Within rev-vdW-DF2, the reaction Ni(dmap)2* → Ni(CH3N(CH3)CH2C(CH3)O)(dmap)* + H* on Al/Ni-terminated NiAl(110) precovered with 11.0 H per nm² (1.64 nm² cell, dmap: 1-dimethylamino-2-propoxide) (remark: this method missed its lab check on clean surfaces' barriers; the saddle has no imaginary mode on a rigid slab) is found to have a forward barrier E_a,fwd, referenced to the adsorbed reactant of 1.62 eV and a ΔE_TS relative to the clean surface (gas-phase reference for both) of 0.37 eV. the reaction AlH3(N(CH3)3)* → AlH3* + N(CH3)3* on Al-terminated θ-CuAl2(001) precovered with 1.1 hfac per nm² (1.83 nm² cell, hfac: hexafluoroacetylacetonate) was studied in RPBE//rev-vdW-DF2 (remark: the saddle has no imaginary mode on a rigid slab), where its forward barrier E_a,fwd, referenced to the adsorbed reactant equals 1.01 eV and its transition-state level on the energy profile, with the gas-phase reactant as zero equals 0.01 eV. Within rev-vdW-DF2, the reaction CH3CH2OH* → CH2CH2OH* + H* on Ir(111) precovered with 7.8 Cl per nm² (1.03 nm² cell) (remark: this method missed its lab check on clean surfaces' barriers; the layer rearranges into a higher form than its reference, and a lower one may exist; the barrier may be too high, as the path starts above the reactants' lowest state; the search may have missed a lower arrangement of the layer) is found to have a forward barrier E_a,fwd, referenced to the adsorbed reactant of 1.34 eV and a transition-state energy relative to the separately adsorbed products of 0.45 eV. the reaction CH3OH* → CH3* + OH* on Rh(111) precovered with 11.9 O per nm² (1.01 nm² cell) was studied in optB88-vdW//rev-vdW-DF2 (remark: the same calculation in rev-vdW-DF2 missed its lab check on clean surfaces' barriers), where its forward barrier E_a,fwd, referenced to the adsorbed reactant equals 2.50 eV, its transition-state energy relative to the separately adsorbed products equals 1.47 eV, its transition-state level on the energy profile, with the gas-phase reactant as zero equals 1.61 eV and its ΔE_TS relative to the clean surface (gas-phase reference for both) equals 0.48 eV. Within r2SCAN+rVV10//rev-vdW-DF2, the reaction CCHCHCHC* → CCHCHCC* + H* on Al/Ru-terminated RuAl(110) (remark: the same calculation in rev-vdW-DF2 missed its lab check; the slab's lower magnetic state isn't used) is found to have a forward barrier E_a,fwd, referenced to the adsorbed reactant of 1.18 eV.